1. Au6Cu (space group I4/mmm): GGA-PBEsol (remark: doubtful: the cells may differ in a second way, such as a distortion that only some of them made, so their differences needn't come from the stated change) N(E) within ~0.4 eV of EF 0.308 states/eV per atom, VRH shear modulus G 29.24 GPa, Hill Young's modulus EH 83.09 GPa, maximum zone-centre vibrational frequency of the computational cell 200.4 cm⁻¹